Simulation summary

formula	space group	system	functional	result
Cl6 Rb2 Sn1	Fm-3m, no. 225	(111) surface, terminated by RbCl$_{3}$ over Sn, from the bulk band edges	r²SCAN+rVV10	VBM depth below vacuum 7.14 eV
β-ZnMoO$_{4}$	-	neutral V$_{\mathrm{Zn}}$ defect, Zn-rich limit	r²SCAN	formation energy E$_{f}$ 6.50 eV